DFT results

Compound  Symmetry  Case  Theory  Surface energy [J/m^2]
Si2Te3  C2  (0 0 1) face  r²SCAN  0.04